According to optB86b-vdW, La2Ti2O7 (P21) has a ΔE$_f$ of -3.6 eV per atom.